DFT results

| Compound | Symmetry | Case | Theory | Remark | Result |
|---|---|---|---|---|---|
| pristine Mo(110) | - | tricarbonyl(cycloheptatriene)molybdenum adsorbed on a full inhibitor layer of butylphosphonic acid (bound by BuPO3H2 → PC4H10O3* + ½ H2; 5.9 per nm²), surface cell area 1.54 nm² | optB88-vdW//r2SCAN+rVV10 | not checked against measurements | E_ads of the molecule (negative = bound) -0.63 eV |
| the reaction SiI* → I* + Si* on Ni/Si-terminated NiSi(010) (axes b < a < c) | - | - | rev-vdW-DF2 | not checked against measurements | ΔE_rxn (species adsorbed separately) -0.17 eV |
| clean (0001) face of Al2O3 in the alpha phase | - | F atom (bonded to Cl, and to Al of the surface) of intact adsorbed ClF3, areal coverage of 0.73 per square nanometer | r2SCAN on r2SCAN+rVV10 geometries | at best metastable, as a reacted form is lower | initial-state Bader charge of F (no core hole) -0.65 e |
| wurtzite AlN alloyed with Mg and Mo at 25% and 8.33% of the cation sites, respectively | - | unstressed, disorder represented by a single Al32Mg12Mo4N48 quasirandom cell | HSE06 | - | stiffened longitudinal acoustic velocity along c 9.02 km s⁻¹ |
| am-Ga2O3 | - | Ga atom (bonded to 5 O; to 6 O without the defect; 2.90 Å from the defect) at interstitial H (charge -1; as a hydroxyl; nearest metals Ga at 2.6 Å, Ga at 2.6 Å, Ga at 2.8 Å, Ga at 2.8 Å and Ga at 2.9 Å) | r2SCAN | not checked against measurements; a learned potential made the glass; metals trap two of the electrons, and in HSE06 such forms are almost never as stable as charge +1; without the cell's charged background, about 0.2 eV higher per unit of positive charge; with the core hole its sign may differ | Ga 1s BE shift (initial state only) vs. mean Ga BE of the defect-free film -0.38 eV; initial-state contribution to the Ga 1s binding energy shift, referenced to the same atom with no defect present 0.10 eV |
| MgO | Fm-3m | recoiling O atom, bonded to 6 Mg, 184-atom cell at 0 K, kicked about 3° off [111], 53° from pointing at a bonded neighbour, on a line that passes 0.2 Å from the Mg atom 3.6 Å ahead | r2SCAN molecular dynamics | this method missed its lab check in oxides | Ed (any lasting lattice damage) 64.5 eV; minimum recoil energy to create a vacancy–interstitial pair of either the recoiling atom or another atom 64.5 eV |
| an extra K atom in amorphous SiBCN with 8% H | - | Fermi level at mid-gap | PBEsol on r2SCAN geometries | not checked against measurements; the glass is a bond-switching model; the guest binds to a flaw of the glass in some cells | minimum-energy charge state q 1 e |
| pristine Cu(111) | - | reaction C2H5* + H2O → C2H6 + OH* at a full inhibitor layer of iodoethane (bound by EtI → C2H5* + I*; 2.7 per nm²), in-plane cell area 1.48 nm², pressure of the gas 10 Pa | transition-state theory on r2SCAN+rVV10 | this method missed its lab check on layers' densities and losses | log10 of the net rate per site in s⁻¹ at 150 °C, ignoring competing reactions -3.2; log10 of the net rate per site in s⁻¹ at 250 °C, ignoring competing reactions -2.4; log10 of the net rate per site in s⁻¹ at 350 °C, ignoring competing reactions -1.8; log10 of the net rate per site in s⁻¹ at 450 °C, ignoring competing reactions -1.3 |
| gaseous AlCpH⁺ | - | singlet, cation of: (cyclopentadienyl)hydridoaluminium | ωB97X-D3(BJ) | - | Al Hirshfeld charge 0.69 e; Hirshfeld partial charge on the cyclopentadienyl (Cp) ligand 0.37 e; Hirshfeld charge of the monatomic H ligand on the Al center -0.06 e |
| tetragonal (P42/nmc) Hf0.5Zr0.5O2 with Mg on 3.12% of the cation sites and compensating vacancies on 1.56% of the O sites | - | clamped to the polar phase's (001) plane at -1% biaxial strain, in its own lowest orientation, one quasi-random Zr16Hf15MgO63 cell | r2SCAN+rVV10 | not checked against measurements | minimum pseudocubic lattice parameter 4.988 Å; intermediate pseudo-cubic cell parameter 5.082 Å; length of the longest pseudocubic cell edge 5.189 Å |
| Ru(0001), with a quarter layer of O in hcp hollows (2×2) | - | O atom (in C5O5W; bonded to C; one of 3 alike) of reacted W(CO)6 (split into C5O5W (on Ru) and CO (on Ru)), coverage 0.99 per nm² | PBEsol ΔSCF on r2SCAN+rVV10 geometries | its lab check passed, but had no case like this; other products may be lower | O 1s binding energy (referenced to the Fermi level, calibrated to one measured line) 532.41 eV |
| bare NiAl(110) | - | surface Al atom (bonded to 6 Ni and 2 Al, and to O of the adsorbate; 0.2 Å above the adsorbate-free surface's top heavy atom; one of 2 alike) beside intact adsorbed MoO2Cl2, coverage 1.08 per nm² | RPBE ΔSCF on r2SCAN+rVV10 geometries | its lab check passed, but had no case like this | ΔEB(Al 2p3/2) relative to the substrate line 0.40 eV |
| gas-phase ion-pair formation e⁻ + WO2(NEtMe)2 → WO(NEtMe)2⁺ + O⁻ + e⁻ | - | - | B2GP-PLYP-D3(BJ)//ωB97X-D3(BJ) | not checked against measurements | 0 K thermochemical limit for the reaction 12.09 eV |
| substitutional Sn on an In site near the amorphous HfO2/amorphous In2O3 interface | - | a-In2O3 side of interface 1, d = 3.0 Å | TASK | one site in one model; the glass itself may hold the carrier; includes a wider rearrangement of the stack; the same calculation in HSE06 missed its lab check | (+3/+1) charge transition level above the a-In2O3 VBM 0.57 eV |
| Tl-substituted Si (Fd-3m, dopant site fraction 3.12%, dopant density 1.5×10²¹ cm⁻³) | - | neutral dopants on a regular lattice, r2SCAN cell of the dopant-free crystal, SOC off | TASK on r2SCAN geometries | not checked against measurements | hole Fermi energy (Ev − EF) with the acceptors replaced by host atoms and their holes compensated by jellium 0.444 eV |
| aqueous Si(SiH3)(SnH3)(OH)-H | - | before any attack on the bond shown by the dash | ωB97M-V/SMD//B3LYP-D4 | - | Wiberg bond order between the central Si and the leaving H 0.93; intrinsic atomic orbital (IAO) charge on the Si center 0.63 e; IAO partial charge of the leaving hydrogen atom -0.14 e; energy of the highest occupied molecular orbital -8.923 eV; E_LUMO (possibly a diffuse state) 0.758 eV |
| am-InGaZnO4 | - | O atom (bonded to 1 In and 2 Ga; 3.00 Å from the defect) at interstitial H (charge -1; as a hydroxyl; nearest metals Ga at 2.5 Å, Zn at 2.7 Å, In at 3.0 Å, In at 3.2 Å and Zn at 3.6 Å) | LAK on r2SCAN geometries | such values missed their lab check; a learned potential made the glass; metals trap two of the electrons, and in HSE06 such forms are almost never as stable as charge +1; includes a lasting rearrangement of the glass | ¹⁷O NMR quadrupolar coupling parameter C_Q 5.08 MHz |
| gaseous Mo(Me-amd)2 | - | name: bis(N,N'-dimethylacetamidinato)molybdenum | PBE0-D3(BJ)//ωB97X-D3(BJ) | not checked against measurements; the ion is at best metastable | EA (adiabatic, to the rearranged anion) -0.69 eV; VDE of the rearranged anion 1.16 eV |
| loss of one H atom from adsorbed CH2OH to the Al/Sc-terminated Al3Sc(111) surface, leaving HCHO* and H* | - | - | r2SCAN+rVV10//rev-vdW-DF2 | the same calculation in rev-vdW-DF2 missed its lab check | activation energy from the adsorbed reactant 0.66 eV |
| gas-phase reaction BEt3 + H2O → BEt2(OH) + C2H6 | - | - | CCSD(T)//PBE0-D3(BJ) | - | 298 K reaction enthalpy -134.9 kJ mol⁻¹ |
| α-quartz SiO2 | P3221 | N on O's site, charge 0, spin 1/2, about C1 symmetry, nucleus: O with 2 Si at 1.61 Å, 2.66 Å from the atom with the most spin | HSE06 | - | ¹⁷O hyperfine coupling (Axx + Ayy + Azz)/3 -12.0 MHz; b(¹⁷O) in A∥ = a + 2b -4.74 MHz; e²qQ/h for ¹⁷O -5.20 MHz; asymmetry parameter of the electric-field-gradient (EFG) tensor 0.20; atomic spin population (Voronoi partitioning) 0.025 electrons; integrated s spin density inside the atomic PAW sphere 0.002 electrons |
| fcc Ir(111) / ~10 Å melt-quenched Ta2N / fcc Ir(111) junction | - | energetically lowest of 3 small configurations, bottom layer first, close-packed directions parallel, twinned leads | PBEsol | the same calculation in r2SCAN missed its lab check; a learned potential made the glass | rigid work of separation at the weakest rigid cut 4.15 J/m^2; work of separation with relaxation, at the weakest rigid cut 3.95 J/m^2; unrelaxed separation work between the underlying Ir and the Ta2N 6.70 J/m^2; rigid W_sep of the interface between Ta2N and upper Ir 6.43 J/m^2 |
| NO adlayer on the Si-terminated (10-11) surface of hexagonal MoSi2 | - | supercell area of 1.07 nm² | optB88-vdW//rev-vdW-DF2 | not checked against measurements | average E_ads at 1.9 adsorbates/nm², negative for exothermic adsorption -2.50 eV; average E_ads at 2.8 adsorbates/nm², negative for exothermic adsorption -2.43 eV |
| amorphous SiO2 film on amorphous InGaZnO4 | - | Si atom (bonded to 4 O at 1.60 to 1.62 Å; 3.8 Å into the amorphous SiO2 from the interface) in a stack | r2SCAN ΔSCF on HSE06 geometries | atoms' shifts narrowly missed their lab check; one small model of the interface; the frozen core made Si's shifts 12% too large in test molecules | ΔBE(Si 2p) vs. the amorphous SiO2 interior mean -0.03 eV |